cubic CdCu4In in No. 216 was studied in vdW-DF-cx, where its density of states within about 0.2 eV of the Fermi energy equals 0.401 states/eV per atom.
Within HSE06, AgGa2PSe2 in I-4m2 (+0.5% biaxial strain in the (001) plane) is found to have a theoretical band gap Eg of 1.29 eV.
β-lead(II) oxide (pressurized to 2 GPa) was studied in HSE06+D3, where its theoretical band gap Eg equals 2.95 eV. Measurements on PbO (orthorhombic, Pbcm) at ambient pressure find a band gap of 2.7 eV (indirect).
Within PET-OMAD-S+D3(BJ) (machine-learned potential), tetragonal ordered BaSe0.8Te0.2 in No. 87 is found to have a C44 of 11.46 GPa, a Poisson's ratio νH in the Hill approximation of 0.281, a polycrystalline longitudinal elastic wave velocity vl of 3.584 km s⁻¹, a vt (polycrystal) of 1.978 km s⁻¹ and a Debye temperature (elastic) of 200.4 K.